Simulation summary

HISS predicts that vanadium on the Hf site in monoclinic HfO2 (spin state with total moment 2 μB for defect charge -1 and 3 μB for defect charge -2) (remark: such values missed their lab check) has a vertical PL energy, conduction band electron captured by the defect at q = -1 of 0.26 eV and a vertical defect-to-conduction-band transition energy, initial charge -2 of 2.64 eV.